hybrid DFT (HSE06) predicts that InPt₂Pu₂ in P4/mbm, No. 127 (remark: not the ground state) has a magnetic moment of 2.07 μB/atom.
hybrid DFT (HSE06) gives a neutral nickel-on-zinc antisite defect in Cu₆NiZn in P4/mmm, No. 123 (32-atom cell, from the pure elements) (remark: doubtful: it includes the strain energy of another functional's geometry) a defect formation enthalpy ΔHf of 0.36 eV.
PET-OMat-S (machine-learned potential) gives CaZn₁₁ in I4₁/amd, No. 141 a formation energy from the elements of -0.17 eV atom⁻¹.
DFT (PBEsol) gives Cl₂LiRb(100) in Cmcm, No. 63 (10.2 Å film) an IP of 6.29 eV.
PBEsol+D3 gives N₄Si₂Sn in P2₁/m, No. 11 a harmonic average of the effective mass of holes over crystal directions of 1.227 m_0.
r²SCAN+SOC gives HfPo(001) in Fm-3m, No. 225 (8.9 Å film) a work function Φ of 3.38 eV.
DFT (PBEsol) gives AtCaHO in C2/m, No. 12 a mean atomic volume of 21.5 Å^3/atom.
r²SCAN+D3(BJ)-ATM+SOC gives a neutral indium vacancy (next to 4 Sb) in Al₂AsIn₃Sb₄ in C2, No. 5 (30-atom cell, from the pure elements) (remark: doubtful: it includes the strain energy of another functional's geometry) a defect formation enthalpy ΔHf of 3.06 eV.
SCAN predicts that CrKS₂ in P-3m1, No. 164 has a maximum site-projected spin moment of 3.016 μB. Experimentally, CrKS2 (R-3m) has an ordered moment of 3.04 μB (for Cr, powder neutron diffraction).
optB86b-vdW gives a barium-for-yttrium substitution in 2H-CuO₂Y in P6₃/mmc, No. 194 (1 in 8) a calculated largest Eg near the Fermi energy of 2.649 eV and a calculated HOMO-LUMO energy gap ΔEHL of 0.000 eV. As measured, undoped CuO2Y (phase not stated) has an optical gap of 3.5 eV.
DFT (PBEsol) predicts that a silver-for-zirconium substitution in t-O₂Zr (6.25% Ag) has a total spin moment ms of the cell of 0.998 μB and a maximum site-projected spin moment of 0.288 μB.
hybrid DFT (HSE06) gives BaLa₅Sb₆ in C2/m, No. 12 a density of states within about 0.4 eV of the Fermi energy of 0.451 states/eV per atom.